HSE06 ΔSCF on r2SCAN+rVV10 geometries gives an O atom (in C3H7Cl3MoO; bonded to C and Mo) of the adsorbed product of the step O-MoCl4* + iPrOH → O-MoCl3(OiPr)* + HCl (earlier: MoCl5 binds at O-H and loses Cl as HCl) on SiO2(101) (α-cristobalite, single SiOH: 4.9 nm⁻²) (surface concentration Γ = 0.61 nm⁻²) (remark: not checked against measurements; the product may have lower forms) a core-level O 1s binding-energy shift (relative to O bonded to H and C in gaseous iPrOH) of -0.65 eV. HSE06 on r2SCAN geometries predicts that an In atom (bonded to 6 O; to 5 O without the defect; 2.55 Å from the defect) at interstitial H (charge -1; as a hydroxyl; nearest metals Zn at 2.3 Å, Zn at 2.5 Å, In at 2.6 Å, In at 2.6 Å and Ga at 3.0 Å) in amorphous InGaZnO4 (cooled at 3 K/ps) (remark: such values missed their lab check, which had only other elements; a learned potential made the glass; it may ionize in a larger cell; metals trap two of the electrons, and in HSE06 such forms are almost never as stable as charge +1) has a ¹¹⁵In quadrupole coupling C_Q (eQV_zz/h) of -188 MHz.